Formula & Symmetry & System & Theory & Remark & Result \\
\hline
monoclinic gallium(III) oxide & - & Be on the Ga site & PBE0 & - & donor level (+1/0) above E$_v$ 0.94 eV; acceptor level (0/−1) above E$_v$ 1.59 eV \\
Cu2WO5 & C2/m & (100) surface, ending in 2 O over Cu & r2SCAN & - & onset of empty surface states below the bulk CB edge 0.52 eV; average surface stress (f$_{xx}$ + f$_{yy}$)/2 (positive in tension) 1.8 N/m \\
CuSbS$_3$ & R$\bar{3}$ & W on the Sb site, in the growth environment that most promotes this defect & r²SCAN+rVV10 with HSE06 band edges & - & midgap formation energy 1.19 eV \\
Y$_3$Ir$_2$ (001) & I4/mcm & top layer YIr, then 4 Y and, on the other side, top layer 4 Y, then 2 Ir & r2SCAN & - & mean surface energy γ 1.22 J m-2; directionally averaged mean tensile surface stress f 0.5 N/m \\
indium nitride & F$\bar{4}$3m & O on the N site & r²SCAN with HSE06 band edges & further charges may be stable; Its formation energy is below zero at every Fermi level, so either the crystal takes up this defect in bulk, or a competing phase that would limit it isn't listed & donor level (+1/0) above E$_v$ 0.46 eV; donor level (+1/0) below E$_c$ 0.01 eV \\
MgCd$_2$S$_3$ & Imm2 & Al on the Mg site & r²SCAN with HSE06 band edges & - & donor level (+1/0) above E$_v$ 2.73 eV; donor level (+1/0) below E$_c$ 0.05 eV \\
cubic zinc selenide & - & vacancy on the Zn sublattice next to Cl on the Se site & r2SCAN & - & binding energy of the complex for (Cl$_\text{Se}$–V$_\text{Zn}$)$^{-1}$ formed from Cl$_\text{Se}^{+1}$ + V$_\text{Zn}^{-2}$ (energy released on pairing) 1.27 eV \\
Zn$_3$GaAlSe$_6$ & R3 & Si on the Ga site & DD-RSH-CAM & further charges may be stable & transition level (+1/−1) above E$_v$ 2.59 eV; transition level (+1/−1) below E$_c$ 0.53 eV \\